adsorbate-free cubic-phase TaN(100) with structural distortion, B atom (bonded to 3 Cl, and to N of the surface) of intact adsorbed BCl3, adsorbed at a surface density of 0.65 × 10¹⁴ per cm² | r2SCAN+rVV10 (remark: the thin slab distorts; the surface is metastable, as it has a lower form; a bond of the surface opens) | shortest bond length B-Cl: 1.81 Å | longest bond length B-Cl: 1.96 Å | bond length B-N (to the surface): 1.48 Å | height above the adsorbate-free surface's top heavy atom: 1.7 Å